First-principles data

SnGe7Se7Te in Pm, #6, neutral Ge-site vacancy (V_Ge) (site 3 of 7), pure-element reservoirs, 32-atom supercell
functional: OFR2
remark: doubtful: it includes the strain energy of another functional's geometry
formation energy: 1.26 eV

Nb14VPt in P4/mmm, #123, neutral Nb-site vacancy (v_Nb) (site 3 of 5), pure-element reservoirs, 32-atom supercell
functional: DFT (PBEsol)
formation energy: 2.20 eV

Ti3Al7 in P-1, #2, neutral Al on the Ti site (Al_Ti) (next to 10 Al and 2 Ti), Al-rich case, periodic cell with 30 atoms
functional: DFT-LDA
remark: doubtful: it includes the strain energy of another functional's geometry
formation energy: 0.01 eV

La4Br5Cl in C2/m, #12, neutral Br-site vacancy (V_Br) (site 2 of 3), pure-element reservoirs, 30-atom supercell
functional: DFT (PBEsol)
formation energy: 4.10 eV

Ni2AgAl3 in P3m1, #156, neutral Ni-site vacancy (V_Ni) (6-fold site), pure-element reservoirs, 24-atom supercell
functional: r2SCAN meta-GGA
formation energy: 1.59 eV

Hf4TaSSe9 in P1, neutral Hf vacancy (site 2 of 4), 30-atom cell, from the pure elements
functional: PET-OMAD-S (machine-learned potential)
remark: doubtful: it includes the strain energy of another functional's geometry
formation energy: 5.48 eV

Zr2PtS6 in P-3m1, #164, neutral Zr on the Pt site (Zr_Pt), pure-element reservoirs, 36-atom supercell
functional: HSE06+D3(BJ)
remark: doubtful: it includes the strain energy of another functional's geometry
formation energy: -3.22 eV

Sr2Zn2Sb2O in P63/mmc, neutral O vacancy, 42-atom cell, from the pure elements
functional: HSE06 hybrid DFT
remark: doubtful: it includes the strain energy of another functional's geometry
formation energy: 3.85 eV

AgCu2I4 in P-42m, neutral I interstitial, 28-atom cell, from the pure elements
functional: HSE06 hybrid DFT
remark: doubtful: it includes the strain energy of another functional's geometry
formation energy: 0.71 eV

Nb2W3Mo2 in R-3m, #166, neutral W on the Nb site (W_Nb), pure-element reservoirs, 28-atom supercell
functional: DFT (PBEsol)
formation energy: 0.25 eV

Nb2Mo3 in P4/mmm, #123, neutral Mo-site vacancy (V_Mo) (site 4 of 4), Mo-rich case, periodic cell with 40 atoms
functional: BEEF-vdW
remark: doubtful: it includes the strain energy of another functional's geometry
formation energy: 3.09 eV

Sc2GaAlN4 in Pm, #6, neutral Sc-site vacancy (V_Sc) (site 1 of 2), pure-element reservoirs, 32-atom supercell
functional: r2SCAN meta-GGA
formation energy: 9.47 eV